compound, space group, theory, remark, mean electron mass [m_e]
K2CdZnF6, "Fm-3m, No. 225", r2SCAN, -, 0.47
Ac3LuO4Se2, "Cm, No. 8", PBEsol, -, 0.40
potassium hexafluorotantalate, "R-3m, No. 166", TASK, doubtful, 8.59
Mg2Hg2ZnTe5, "R3m, No. 160", HLE17, -, 0.09
NaCd2GaS4, "I-42m, No. 121", rev-vdW-DF2, -, 0.17
InSiCN, P3m1, PBEsol, -, 0.22
phosphorus pentaselenide, "Fdd2, No. 43", PBEsol, -, 0.82
CdGaSbSe, "R3m, No. 160", MS-PBEl, doubtful: the gap is so narrow that the bands may be inverted, 0.03
Rb2NbSeBrCl4, "I4mm, No. 107", PBEsol, doubtful, 1.79
Ca4BiSe2I, "I4/mmm, No. 139", HSE06, -, 0.32
AgHg2AlTe4, I-42m, r2SCAN, -, 0.05
SrCaMo2O8, "I-4, No. 82", r2SCAN-L, -, 2.90
Sn3H12GaN, "R3m, No. 160", r2SCAN+D3(BJ), -, 0.52
Rh3P3ICl5, P31m, r2SCAN+D3(BJ), -, 0.51
TlInF2, "Imma, No. 74", rVV10, -, 0.34
BaCaLaNbO6, "I-4, No. 82", r2SCAN+D3(BJ)-ATM, doubtful, 1.77